Calculated properties

r²SCAN gives a sheet of Hf<sub>2</sub>ZrS<sub>4</sub>Se<sub>2</sub> (C2) (1-layer slab) a reciprocal of the direction-averaged inverse hole effective mass of 0.253 m0.